[r2SCAN] AsAuSi [#5]: electrons per atom (filled shells, Au 5d) = 9.5, band centre from the valence band top (filled shells, Au 5d) = -5.01 eV, electrons per atom (filled shells, Si 3p) = 2.8, band centre from the valence band top (filled shells, Si 3p) = -3.55 eV, electrons per atom (filled shells, As 4s) = 1.7, band centre from the valence band top (filled shells, As 4s) = -11.23 eV
[r2SCAN+rVV10] RaSrI4 [R-3m]: electrons per atom (filled shells, I 5p) = 5.7, band centre from the valence band top (filled shells, I 5p) = -1.44 eV
[r2SCAN] AgCaF5 [#14]: largest spin moment within a sphere = 0.85 μB, best other order less best altermagnet = -3.3 meV per magnetic atom
[r2SCAN] VMn2CoIr2Ga2 [P-4m2]: absorption of a small sphere in water (400 to 700 nm) = 9.7 μm²/μm³, absorption of a small sphere in water (700 to 1350 nm) = 5.5 μm²/μm³
[r2SCAN] C4Ni13Sc4 [#65]: interband ε2 (0.5 eV) = 72, interband ε2 (0.75 eV) = 49, interband ε2 (1 eV) = 37, interband ε2 (1.25 eV) = 30, interband ε2 (1.5 eV) = 23, interband ε2 (2 eV) = 19
[HSE06] O6Sm2U [#71] (remark: 4f levels left out): calculated least direct gap = 3.20 eV, calculated band gap with spin-orbit coupling = 2.99 eV, calculated least direct gap with spin-orbit coupling = 3.08 eV
[HSE06] Co3Cu3O16Te2 [#1]: calculated band gap = 1.5 eV
[r2SCAN] Hf2PTe [#194]: electrons per atom (filled shells, Te 5p) = 4.4, band centre from the Fermi level (filled shells, Te 5p) = -4.58 eV
[r2SCAN] GeMgPt [#62]: colour CIELAB (L*) = 77, colour CIELAB (a*) = 5, colour CIELAB (b*) = 1, colour CIELAB (C*) = 5
[r2SCAN] FeIr3Zr8 [#21]: states at the Fermi level = 0.79 per eV per atom
[HSE06] LiLuNiSn [#216]: calculated least direct gap = 1.09 eV, calculated band gap with spin-orbit coupling = 0.53 eV, calculated least direct gap with spin-orbit coupling = 1.06 eV
[r2SCAN+rVV10] ordered KBr0.2Cl0.8 [#166]: mean Bader basin volume (K) = 21.4 Å³, mean Bader basin volume (Br) = 45.9 Å³, mean Bader basin volume (Cl) = 39.6 Å³
[HSE06] magnesium tetrachloroaluminate (MgAl2Cl8) [#15]: calculated band gap = 6.6 eV
[r2SCAN] BaCu2Sb2 [#129]: permittivity at 633 nm (ε1) = 9.0, permittivity at 633 nm (ε2) = 7.2
[HSE06] K3La3S8Zr [#166]: calculated band gap = 3.0 eV
[r2SCAN] B2Nb2Ru5V [#127]: mean Bader charge (Nb) = 1.36 e, mean Bader charge (V) = 1.14 e, mean Bader charge (Ru) = -0.65 e, mean Bader charge (B) = -0.29 e
[r2SCAN+rVV10] CeCsFS2 [#11]: elastic constant (C46) = 2.8 GPa
[r2SCAN] Ag3Ca3Ga [#12]: volume = 25 Å³/atom
[r2SCAN] AuHf2Nb [#123]: colour CIELAB (L*) = 78, colour CIELAB (a*) = 1, colour CIELAB (b*) = 5, colour CIELAB (C*) = 5
[r2SCAN] AuPd9Zn2 [#123]: interband ε2 (0.5 eV) = 144, interband ε2 (0.75 eV) = 54, interband ε2 (1 eV) = 32, interband ε2 (1.25 eV) = 26, interband ε2 (1.5 eV) = 22, interband ε2 (2 eV) = 16
[r2SCAN] Au4Ba7Cu [#8]: formation energy = -0.5 eV/atom
[r2SCAN] Ag5Mg [#155]: permittivity at 633 nm (ε1) = -21, permittivity at 633 nm (ε2) = 4.8
[r2SCAN] Cu11In9 [#10]: volume = 17 Å³/atom
[r2SCAN] aluminum orthovanadate (AlVO4) [#82]: elastic constant (C11) = 39.0 GPa, elastic constant (C12) = -26.8 GPa, elastic constant (C13) = 5.6 GPa, elastic constant (C33) = 45.1 GPa, elastic constant (C44) = 7.1 GPa, elastic constant (C66) = 14.6 GPa